r2SCAN run on monoclinic Cd3O2S (space group Cc) finished: average Bader charge of Cd = 1.12 e, average Bader charge of O = -1.20 e, average Bader charge of S = -0.94 e
r2SCAN run on tetragonal La2Pd3PtSb4 (space group P-4m2) finished: average Bader charge of La = 1.62 e, average Bader charge of Pd = -0.72 e, average Bader charge of Pt = -1.06 e, average Bader charge of Sb = -0.01 e